DFT results

* AlGeO<sub>3</sub> (P-31m, no. 162), (10-10) surface, 8.4 Å thin film: vdW-DF (remark: doubtful: it includes the strain energy of another functional's geometry) surface formation energy 1.39 J m-2